[DFT-LDA] FeCo₂Ni intermetallic [P4/mmm]: electronic DOS in a window of about ±0.2 eV centered on the Fermi energy = 1.175 states/eV per atom, mean Fermi speed = 2.449 10⁵ m/s, spin polarization ratio near the Fermi energy = -17.62 %, maximum local spin moment = 2.321 μB
[DFT (PBEsol)] V₃B₄ (vanadium boride) [Immm], +1.6% (001) biaxial strain, out-of-plane dimension fixed: electronic DOS in a window of about ±0.2 eV centered on the Fermi energy = 0.429 states/eV per atom, strain energy = 9.154 meV/atom, ⟨σ_∥⟩ (tension positive) = 10.86 GPa
[DFT-LDA] BiSbO₄ [P-4m2] (remark: doubtful): electronic DOS in a window of about ±0.2 eV centered on the Fermi energy = 0.195 states/eV per atom
[DFT (PBEsol)] La3AlC [Pm-3m], +1.5% biaxial strain in the (001) plane: electronic DOS in a window of about ±0.2 eV centered on the Fermi energy = 0.796 states/eV per atom
[DFT (PBE)] ZrTi3N4 [Cmmm]: electronic DOS in a window of about ±0.2 eV centered on the Fermi energy = 0.428 states/eV per atom
[PBE+D4] LaInGa intermetallic [P-6m2]: electronic DOS in a window of about ±0.2 eV centered on the Fermi energy = 0.554 states/eV per atom, mean Fermi speed = 4.959 10⁵ m/s
[r2SCAN meta-GGA] Ni4GeSi3 [Pm]: electronic DOS in a window of about ±0.2 eV centered on the Fermi energy = 0.260 states/eV per atom
[vdW-DF-cx] BiRuAl2S6 [R3], at 5 GPa: electronic DOS in a window of about ±0.2 eV centered on the Fermi energy = 0.477 states/eV per atom